Calculations on LaCuZn2 [R3m] with r²SCAN yield an electrical resistivity at 300 K of 40.7 micro-ohm cm.
Calculations on ZrNiAuAl [P-6m2, no. 187] with LDA yield a computed energy band gap of 0.00 eV.